Computed values

## LaPd6Cu6 [C2/m, No. 12], neutral palladium vacancy defect (Vac(Pd)) (site 3 of 3), 26 atoms/cell
r²SCAN results
mean outward shift of the defect site's first shell of neighbours: -0.006 Å
largest shift of a host atom: 0.223 Å

## Ba2PdAg3Sb4 [P-4m2], neutral Ba vacancy, 30-atom cell
r²SCAN results
mean outward shift of the defect site's first shell of neighbours: -0.015 Å
largest shift of a host atom: 0.083 Å

## CuZnF5 [C2/c, No. 15], neutral fluorine vacancy defect (Vac(F)) (site 3 of 3), 28 atoms/cell
r²SCAN results
remark: not the ground state
mean outward shift of the defect site's first shell of neighbours: 0.191 Å
largest shift of a host atom: 0.360 Å

## ScCo4Al3 [P4/mmm, No. 123], neutral scandium vacancy defect (Vac(Sc)), 32 atoms/cell
r²SCAN results
mean outward shift of the defect site's first shell of neighbours: -0.051 Å
largest shift of a host atom: 0.073 Å

## Sc4Ir3Ag [R-3m, No. 166], neutral scandium vacancy defect (Vac(Sc)) (next to 3 Ag, 5 Ir and 6 Sc), 32 atoms/cell
r²SCAN results
mean outward shift of the defect site's first shell of neighbours: -0.155 Å
largest shift of a host atom: 0.928 Å

## Ta3V8Au [P3m1, No. 156], neutral vanadium vacancy defect (Va(V)) (site 3 of 4), 36 atoms/cell
r²SCAN results
mean outward shift of the defect site's first shell of neighbours: -0.142 Å
largest shift of a host atom: 0.281 Å

## ordered In0.4Al0.6P0.4As0.6 [Cm, No. 8], neutral phosphorus vacancy defect (Vac(P)) (next to 2 Al and 2 In), 30 atoms/cell
r²SCAN results
mean outward shift of the defect site's first shell of neighbours: -0.165 Å
largest shift of a host atom: 0.468 Å

## Sc10Ga3Bi3 [P-62m, No. 189], neutral scandium on the bismuth site (Sc(Bi)), 32 atoms/cell
r²SCAN results
mean outward shift of the defect site's first shell of neighbours: -0.040 Å
largest shift of a host atom: 0.228 Å

## Ti4WAl2C3 [R3m, No. 160], neutral tungsten on the titanium site (W(Ti)) (site 3 of 4), 40 atoms/cell
r²SCAN results
mean outward shift of the defect site's first shell of neighbours: -0.008 Å
largest shift of a host atom: 0.035 Å

## Pb8Se3Te5 [P-4m2], neutral Te vacancy (site 4 of 4), 32-atom cell
r²SCAN results
mean outward shift of the defect site's first shell of neighbours: -0.135 Å
largest shift of a host atom: 0.214 Å

## Mg3CdZn3O7 [R3m], neutral Mg-on-Zn antisite (site 1 of 3), 42-atom cell
r²SCAN results
mean outward shift of the defect site's first shell of neighbours: -0.009 Å
largest shift of a host atom: 0.015 Å

## HfSb2 [P4/nmm, No. 129], neutral hafnium vacancy defect (Vac(Hf)), 24 atoms/cell
r²SCAN results
mean outward shift of the defect site's first shell of neighbours: 0.017 Å
largest shift of a host atom: 0.102 Å

## ordered Cs2Rb0.5K0.5Sb [P-6m2, No. 187], neutral antimony vacancy defect (Vac(Sb)) (next to 8 Cs and 3 K), 32 atoms/cell
r²SCAN results
mean outward shift of the defect site's first shell of neighbours: 0.177 Å
largest shift of a host atom: 0.274 Å

## SnGe5 [P-3m1], neutral Sn vacancy, 36-atom cell
r²SCAN results
mean outward shift of the defect site's first shell of neighbours: -0.492 Å
largest shift of a host atom: 0.556 Å

## PtAuAg2 [Pmm2], neutral Ag vacancy (next to 6 Ag, 2 Au and 4 Pt), 32-atom cell
r²SCAN results
mean outward shift of the defect site's first shell of neighbours: -0.042 Å
largest shift of a host atom: 0.166 Å

## Mg3Zn4S2Se5 [R3m, No. 160], neutral magnesium vacancy defect (Vac(Mg)) (next to 1 S and 3 Se), 42 atoms/cell
r²SCAN results
mean outward shift of the defect site's first shell of neighbours: -0.092 Å
largest shift of a host atom: 0.133 Å

## La4Zr3O12 [R-3, No. 148], neutral oxygen vacancy defect (Vac(O)) (3-fold site), 38 atoms/cell
r²SCAN results
mean outward shift of the defect site's first shell of neighbours: 0.017 Å
largest shift of a host atom: 0.163 Å

## K3LiIrO4 [C2/c], neutral K vacancy (4-fold site), 36-atom cell
r²SCAN results
mean outward shift of the defect site's first shell of neighbours: 0.124 Å
largest shift of a host atom: 0.293 Å

## TaNbMoP3 [Cm, No. 8], neutral tantalum on the molybdenum site (Ta(Mo)), 36 atoms/cell
r²SCAN results
mean outward shift of the defect site's first shell of neighbours: 0.023 Å
largest shift of a host atom: 0.025 Å

## Pb2SnSe2Te [P3m1, No. 156], neutral tin on the lead site (Sn(Pb)) (next to 3 Se and 3 Te), 24 atoms/cell
HSE06 results
mean outward shift of the defect site's first shell of neighbours: -0.061 Å

## AgInTe2 [P-4m2, No. 115], neutral silver vacancy defect (Vac(Ag)), 32 atoms/cell
r²SCAN results
mean outward shift of the defect site's first shell of neighbours: -0.204 Å
largest shift of a host atom: 0.216 Å

## SrLaCu2As2 [P-3m1, No. 164], neutral strontium on the lanthanum site (Sr(La)), 24 atoms/cell
r²SCAN results
mean outward shift of the defect site's first shell of neighbours: 0.021 Å
largest shift of a host atom: 0.054 Å

## Ca2NbN3 [Cmc2_1, No. 36], neutral calcium vacancy defect (Vac(Ca)), 36 atoms/cell
r²SCAN results
mean outward shift of the defect site's first shell of neighbours: 0.179 Å
largest shift of a host atom: 0.254 Å

## YSiO [R-3m, No. 166], neutral silicon vacancy defect (Vac(Si)), 24 atoms/cell
r²SCAN results
mean outward shift of the defect site's first shell of neighbours: -0.145 Å
largest shift of a host atom: 0.146 Å

## Mg3Y2Cu [R-3m, No. 166], neutral copper vacancy defect (Vac(Cu)), 24 atoms/cell
r²SCAN results
mean outward shift of the defect site's first shell of neighbours: -0.005 Å
largest shift of a host atom: 0.132 Å

## wattersite CrHg5O6, neutral oxygen vacancy defect (Vac(O)) (site 3 of 3), 24 atoms/cell
r²SCAN results
mean outward shift of the defect site's first shell of neighbours: -0.342 Å
largest shift of a host atom: 0.539 Å

## GaAl4PSb4 [Cm], neutral Al-on-Sb antisite (next to 3 Al and 1 Ga), 30-atom cell
PBEsol results
mean outward shift of the defect site's first shell of neighbours: -0.083 Å
largest shift of a host atom: 0.162 Å

## BaGaSnSb3 [P2_1/m, No. 11], neutral antimony vacancy defect (Vac(Sb)) (next to 3 Sn), 24 atoms/cell
r²SCAN results
mean outward shift of the defect site's first shell of neighbours: -0.255 Å
largest shift of a host atom: 0.601 Å

## Cr2MoVO6 [R3, No. 146], neutral chromium vacancy defect (Va(Cr)) (site 1 of 2), 40 atoms/cell
PBEsol results
mean outward shift of the defect site's first shell of neighbours: 0.078 Å
largest shift of a host atom: 0.185 Å

## MgLa3O [Pm-3m, No. 221], neutral oxygen vacancy defect (Vac(O)), 40 atoms/cell
r²SCAN results
mean outward shift of the defect site's first shell of neighbours: 0.071 Å
largest shift of a host atom: 0.071 Å

## ordered Ta1.6Nb0.4C [P-1, No. 2], neutral tantalum vacancy defect (Vac(Ta)) (site 2 of 4), 30 atoms/cell
r²SCAN results
mean outward shift of the defect site's first shell of neighbours: 0.074 Å
largest shift of a host atom: 0.079 Å

## Mg3Gd [Fm-3m, No. 225], neutral magnesium on the gadolinium site (Mg(Gd)), 32 atoms/cell
PBEsol results
remark: not the ground state
mean outward shift of the defect site's first shell of neighbours: -0.124 Å
largest shift of a host atom: 0.124 Å